Formula  Symmetry  Case  Functional  Remark  Result
CoSb2O3Br2  P-1  sheet, 1 layer  rVV10  not the ground state  hole effective mass (harmonic mean over directions) 1.898 mₑ; largest on-site spin moment 2.422 μB
PbGe11O16  #21  -  PBEsol  -  hole effective mass (harmonic mean over directions) 1.012 mₑ; Pb3O4–Ge3O4 mixing energy (P42/mbc endmembers as reference) 87.73 meV/atom
BaSr2PbO5  #111  -  MS1  doubtful  hole effective mass (harmonic mean over directions) 1.395 mₑ
Cd2SiGeP3As  P1  -  r2SCAN  -  hole effective mass (harmonic mean over directions) 0.228 mₑ; arithmetic mean of the Voigt and Reuss shear moduli 38.62 GPa; E_VRH 98.86 GPa; Cd2Si2P3As–Cd2Ge2P3As mixing energy (C2 endmembers as reference) -0.170 meV/atom; Poisson's ratio from the Hill-averaged bulk and shear moduli 0.280; speed of sound (longitudinal, polycrystalline) 5.270 km s⁻¹
Hf3ZrSe4H8  R3m  -  TASK  -  hole effective mass (harmonic mean over directions) 1.324 mₑ
Cd6S5Te  #5  -  WC  -  hole effective mass (harmonic mean over directions) 0.253 mₑ
TeAsCl  #156  2D sheet, layer number N = 1  MS0  -  hole effective mass (harmonic mean over directions) 0.870 mₑ
RbMgCrBr6  #149  -  r²SCAN+rVV10  -  hole effective mass (harmonic mean over directions) 3.540 mₑ; largest on-site spin moment 2.959 μB
Pb2CdO2I2  C2/m  -  OFR2  -  hole effective mass (harmonic mean over directions) 1.119 mₑ
RbKLiAs  #11  -  PBEsol  doubtful  hole effective mass (harmonic mean over directions) 3.384 mₑ
CsKNiCl5  #44  -  r2SCAN  -  hole effective mass (harmonic mean over directions) 1.735 mₑ; largest on-site spin moment 0.853 μB
PbFAt  #129  -  rev-vdW-DF2  -  hole effective mass (harmonic mean over directions) 0.722 mₑ